DFT results

Calculations on a (110)-oriented surface of zinc-blende HgSe (6.6 Å thick) with PBE+D3(BJ) yield an ionization potential of 5.29 eV. As measured, HgSe (F-43m) has an ionisation energy of 5.8 eV (photoelectric threshold).
Calculations on Ti₂Mo₂CN [#44] with SevenNet-0 (machine-learned potential) yield a volume of 12.7 Å³ per atom.
Calculations on MnFe3 [Pm-3m] with LDA (remark: doubtful) yield an energy of formation of -0.10 eV per atom.
With PBEsol, we obtain for neutral antisite Sn on the Cu sublattice (Sn_Cu) in C15b Laves phase MgCu₄Sn (24 atoms per supercell, pure elements as reference) a defect formation energy of 1.43 eV.
Calculations on Ga₂AlP₂As [#156] with PBE yield an elastic constant C13 of 33.45 GPa, an elastic constant C33 of 151.0 GPa and an elastic constant C44 of 40.88 GPa.
Calculations on the (11-20) surface of Sc3AlN4 [R-3m] (7.7 Å film) with PBEsol yield a surface energy of 2.91 J/m².
With PBE+D3(BJ), we obtain for a neutral Zn vacancy (V_Zn) (next to 4 Se) in Zn₃SSe₂ [#186] (36 atoms per supercell) (remark: doubtful) a net spin moment of the cell of 0.311 μB and a largest spin moment on one atom of 0.080 μB.
Calculations on Nb₆SnPb [#200] with MACE-MPA-0 (machine-learned potential) yield a volume of 19.2 Å³ per atom.
Calculations on Nb2S5 [C2] with PBE yield a lattice constant a of 10.35 Å, a lattice constant b of 6.636 Å, a lattice constant c of 7.270 Å, a density of 3.050 g/cm³, a mean distance to the nearest neighbour of 2.296 Å and a β of the conventional cell of 131.0 °.
Calculations on Se-site Br (Br_Se) (site 1 of 6) in HfZrSnSe₆ [#156] (substitution level 1/24) with PBE yield a calculated gap between filled and empty levels of 0.000 eV.
Calculations on neutral antisite Al on the Ni sublattice (Al_Ni) in GaNi₂Al [#225] (32 atoms per supercell, pure elements as reference) with PBE yield a defect formation energy of 1.45 eV.
Calculations on 2H-SiGe with r2SCAN yield a volume of 21.3 Å³ per atom.
With MACE-MPA-0 (machine-learned potential), we obtain for a (001)-oriented surface of rutile HfO₂ [#136] (8.0 Å thick) a surface energy of 2.04 J/m².
Calculations on CsK₃Pb₂O₆ [#6] with PBE+D3 (remark: doubtful: it includes the strain energy of another functional's geometry) yield an energy of formation of -1.29 eV per atom.
With PBE, we obtain for Be [#63] a lattice constant a of 2.259 Å, a lattice constant b of 3.925 Å, a lattice constant c of 3.571 Å, a density of 1.891 g/cm³, a mean distance to the nearest neighbour of 2.211 Å and a mean distance from Be to its 12 nearest neighbours of 2.237 Å. In the lab, Be (α, hexagonal, P63/mmc) shows a density of 1.848 g/cm³ (293 K).
With PBE+D3(BJ), we obtain for a neutral native Br interstitial (Brᵢ) in K₃Cl₂Br [#187] (24 atoms per supercell, pure elements as reference) (remark: doubtful: it includes the strain energy of another functional's geometry) a defect formation energy of 0.29 eV.